r2SCAN+rVV10 gives the (102) surface of Ga2BiP (I-42d) a specific surface energy of 0.70 J m⁻².
r2SCAN predicts that the (110) TiSi2O6 surface (C2/c, No. 15) has a specific surface energy of 0.74 J m⁻².
r2SCAN+rVV10 predicts that the (0001) CsLaTe2 surface (R-3m, No. 166) has a specific surface energy of 0.42 J m⁻².
r2SCAN gives the (100) surface of calcium-ferrite-type CaGa2O4 (Pnma) a specific surface energy of 1.30 J m⁻².
r2SCAN gives the (110) cubic antiperovskite Ca3PN surface a specific surface energy of 0.84 J m⁻².
r2SCAN gives the (201) Ru5Si3 surface (Pbam, No. 55) a specific surface energy of 2.16 J m⁻².
r2SCAN gives the (010) Sr2AgTaO6 surface (P21/m, No. 11) a specific surface energy of 0.98 J m⁻².
r2SCAN gives the (112) NdPt3B surface (P4mm, No. 99) a specific surface energy of 1.46 J m⁻².
r2SCAN+rVV10 gives the (10-10) ordered Mg0.125Zn0.875O surface (P3m1, No. 156) a specific surface energy of 1.32 J m⁻².
r2SCAN predicts that the (310) TiW3N4 surface (Pm-3m, No. 221) (remark: perhaps lowered by a distortion) has a specific surface energy of 0.41 J m⁻².
r2SCAN gives the (010) surface of Li2CrO4 (Pmn21) (no spin) a specific surface energy of 0.37 J m⁻².
r2SCAN predicts that the (221) Zr3Zn2O surface (P4132, No. 213) has a specific surface energy of 1.69 J m⁻².
r2SCAN predicts that the (100) Ba3GeO5 surface (I4/mcm, No. 140) has a specific surface energy of 0.79 J m⁻².
r2SCAN+rVV10 gives the (010) Hf3ZnN surface (Cmcm, No. 63) a specific surface energy of 2.42 J m⁻².
r2SCAN gives the (111) surface of spinel MnCr2S4 (Fd-3m) a specific surface energy of 1.01 J m⁻².
r2SCAN predicts that the (411) TaNb4Ge3 surface (I4/mcm, No. 140) has a specific surface energy of 2.18 J m⁻².